Computed values

* ZnLa<sub>2</sub>O<sub>4</sub> in Cmce: PBE formation energy from the elements -2.78 eV atom⁻¹